DFT results

Task: estimate the r2SCAN result for a (110) slab of zinc-blende gallium monophosphide (film thickness 9.7 Å).
Answer: mean distance to the nearest neighbour 2.337 Å, distance between the film's outermost nuclei 8.092 Å and shortest distance between two atoms 2.315 Å

Task: estimate the PBEsol result for a (111) slab of cesium hexaiodotellurate(IV) (Fm-3m) (film thickness 13.4 Å).
Answer: ionization energy 5.68 eV